Calculated properties

tetragonal AuGeYZn<sub>2</sub> (I4mm, no. 107)
functional: PBEsol
lowest optical phonon at the zone centre (negative if imaginary): 68.94 cm⁻¹
resistivity from phonons at 300 K (in the basal plane): 19.39 μΩ cm
resistivity from phonons at 300 K (along c): 40.66 μΩ cm
electron-phonon coupling constant λ: 0.388
electrons' mean free path at 300 K: 8.028 nm